Computed values

Formula, Space group, Method, Result
UAg2Si2, P4/nmm, rVV10, density of states within about 0.2 eV of the Fermi level 1.008 states/eV per atom; spin polarisation near the Fermi level 58.40 %; largest spin moment on one atom 2.286 μB
trigonal NiAg2CuIn2, P3m1, PBEsol, theoretical band gap 0.0 eV